When substitutional Pt at the Ir site 4.4 Å below the Al/Ir-terminated IrAl(110) surface is calculated with BEEF-vdW on rescaled rev-vdW-DF2 geometries (remark: the same calculation in rev-vdW-DF2 missed its lab check on pure metals), the E_sub (Pt replacing Ir, solid Pt and Ir as references) is 0.26 eV.

We ran RPBE//rev-vdW-DF2 on W(CH2) adsorbed on W(110) (remark: the same calculation in rev-vdW-DF2 missed its lab check) and found that its E_f [reference phases: W(s), CH4(g), H2(g)] is 2.14 eV.

When a 2-atom gold nucleus on the clean α-Al2O3(0001) surface (prior to any reaction with the substrate) is calculated with rev-vdW-DF2 (remark: the same calculation in r2SCAN+rVV10 missed its lab check; the flat form isn't level), the energy of the heaped or upright form less the flat-lying form is 0.26 eV.

We ran r2SCAN on a Zn atom (bonded to 4 O at 1.88 to 2.06 Å) in a-InGaZnO4 model prepared by cooling at 3 K/ps (defect-free, melt-quenched sample 7) (remark: such values missed their lab check; a learned potential made the glass) and found that its ⁶⁷Zn quadrupolar coupling constant C_Q is 24.6 MHz and its EFG asymmetry parameter η is 0.87.

When B on Ge's site next to a vacancy of Si in zinc-blende SiGe (F-43m) (an ordered alloy, in its lowest form at each charge) is calculated with HSE06 (remark: not checked against measurements), the lowest eigenvalue of the elastic dipole tensor in charge state +1, with the Fermi level at the VBM (positive for lattice expansion) is -14.8 eV, the median eigenvalue of Pij for q = +1 and EF = Ev (positive = lattice expansion) is -14.8 eV and the P_max(q = +1, EF = E_VBM), largest eigenvalue of the elastic dipole tensor (positive = expansion) is -0.1 eV.

We ran rev-vdW-DF2 on substitutional Ag at the Sc site 4.9 Å below the Al/Sc-terminated Al3Sc(111) surface (remark: this method missed its lab check on pure metals) and found that its E_sub (Ag replacing Sc, solid Ag and Sc as references) is 2.70 eV.

We ran optB88-vdW//rev-vdW-DF2 on Al(CH3CH(CH2)CH3)Cl adsorbed on Al/Co-terminated CoAl(110) (remark: the same calculation in rev-vdW-DF2 missed its lab check) and found that its formation energy w.r.t. Al(s) + CH4(g) + HCl(g) + H2(g) is -0.64 eV.

We ran r2SCAN on the C_Al defect in tetragonal Al3Hf (#139) (Wyckoff position 2b (Al), D0_22 phase) and found that its defect relaxation volume (256-site supercell) is -7.9 Å³, its shortest defect–Hf distance is 2.34 Å and its Bader charge on the C point-defect atom is -1.62 e.

We ran rev-vdW-DF2//r²SCAN+rVV10 on the reaction HCl(g) → Cl(surface) + 1/2 H2(g) on O-precovered Ru(0001) (θ_O = 0.25 ML, hcp hollows, 2×2) with Cl adsorbed at 11.9 atoms/nm² (in-plane supercell area: 1.01 nm2) (remark: r2SCAN+rVV10 missed its lab check; a rebuilt layer, which a real surface needn't reach) and found that its integral reaction energy at this coverage, averaged from zero coverage is -0.40 eV.

We ran PBEsol ΔSCF on HSE06 geometries on an O atom (bonded to 2 Si at 1.64 to 1.65 Å with an angle of 167°; 2.5 Å into the amorphous SiO2 from the Si0.75Ge0.25/SiO2 interface at the channel's lower face) in a stack of HfO2/SiO2 on Si0.75Ge0.25(001) strained to Si (remark: atoms' shifts narrowly missed their lab check; one small model of the interface; the alloy is an ordered stand-in) and found that its O 1s photoelectron peak shift in binding energy, zeroed at the mean line within the amorphous SiO2 film on the channel's upper side is 0.19 eV, its initial-state term of the O 1s XPS chemical shift, measured from the mean peak position within the amorphous SiO2 layer on the upper channel surface is 0.34 eV and its O 1s CLS, final-state part (ref. mean line inside a-SiO2 on top channel face) is -0.15 eV.

When gadolinium substituted on the hafnium site at the 180° domain wall on (010) in ferroelectric Pca2_1 HfO2 (Pbca-like wall, tetragonal mode reversed, polar layers in registry, charge state -1, defect at (0, 0, 0) in the nonpolar parent cell, one defect per 53 Å² of wall) is calculated with r²SCAN+rVV10 (remark: not checked against measurements; uncorrected for its images' field, which can attract the wall), the binding energy of the defect to the domain wall, positive for attraction is 0.052 eV and the absolute value of the defect energy difference between the two domains is 0.000 eV.

We ran HISS on a Si dangling bond (backed by three Si) with added OH near the interface of HfO2 on Si(001) (0.7 Å above the lower Si(001)/HfO2 interface, in the Si, interface 2) (remark: one site in one model; the site was built around H, so may be tight; a lower structure may be missing; the passivant also bonds to other atoms; a nearby site is lower; a lower state of another sort isn't counted; not checked against measurements) and found that its passivation reaction energy (negative if exothermic) exchanging atoms with O2 molecules and H2 molecules (Fermi level at mid-gap of Si) is -5.05 eV and its energy of passivation by H2O with elimination of 1/2 H2 (EF midway between the Si VBM and CBM, negative if exothermic) is -2.29 eV.